Calculated properties

Calculations on the Ga_Ge defect in Ge1 Na2 S3 [P21/c] (Ga doping level: 25%) with r2SCANh yield a calculated largest spacing between adjacent energy levels near the Fermi level of 3.030 eV, a calculated energy gap between occupied and unoccupied states of 0.417 eV, a total magnetic moment per cell of 1 μB and a largest atomic spin magnetic moment of 0.389 μB.
With hybrid DFT (HSE06), we obtain for the Cd_Zn^{×} defect in Cd5 Se2 Te4 Zn1 [P3m1] (supercell of 48 atoms) a calculated largest spacing between adjacent energy levels near the Fermi level of 1.151 eV and a calculated energy gap between occupied and unoccupied states of 1.151 eV.
Calculations on a neutral N vacancy (next to 6 Sc) in YSc4AlN6 [Pm] (24-atom cell) with hybrid DFT (HSE06) yield a calculated largest spacing between adjacent energy levels near the Fermi level of 0.555 eV and a calculated energy gap between occupied and unoccupied states of 0.000 eV.
With DFT-PBEsol, we obtain for the Va_I^{×} defect (3-fold site) in SrI2-type EuI2 (supercell of 24 atoms) a calculated largest spacing between adjacent energy levels near the Fermi level of 0.400 eV and a calculated energy gap between occupied and unoccupied states of 0.400 eV.
With TPSSh, we obtain for the Bi_V defect in O5 Ta1 V1 [Pnma] (on 1 of 4 sublattice sites) a calculated largest spacing between adjacent energy levels near the Fermi level of 2.735 eV and a calculated energy gap between occupied and unoccupied states of 2.735 eV.
With hybrid DFT (HSE06), we obtain for the Hg_Cd defect (site 4 of 4) in Cd4 Mg1 S3 Se2 [Cm] (on 1 of 16 sublattice sites) a calculated largest spacing between adjacent energy levels near the Fermi level of 2.004 eV and a calculated energy gap between occupied and unoccupied states of 2.004 eV.
Calculations on N substituting for C (site 2 of 2) in Si7C4Ge3 [R3] (6.25% N) with hybrid DFT (HSE06) yield a calculated largest spacing between adjacent energy levels near the Fermi level of 1.169 eV and a calculated energy gap between occupied and unoccupied states of 0.000 eV.
Calculations on a Zn-for-B substitution in thallium(I) orthoborate [P6₃/m] (site fraction 1/4) with DFT-PBEsol (remark: doubtful: the moment doesn't fit the electron count, so bands are partly filled on this k-mesh) yield a calculated largest spacing between adjacent energy levels near the Fermi level of 0.582 eV and a calculated energy gap between occupied and unoccupied states of 0.000 eV.